DFT results

* diffusion of the pair of substitutional Cu and a vacancy on Ni sites along the (110) twin boundary in MnP-type NiSi: DFT-PBEsol (remark: not checked against measurements) segregation energy from the same defect in bulk NiSi (negative if bound) -0.60 eV